Calculated properties

Formula; Symmetry; System; Theory; E_surf [J m⁻²]
Hf12O23; C2, #5; (221) facet; r²SCAN; 1.33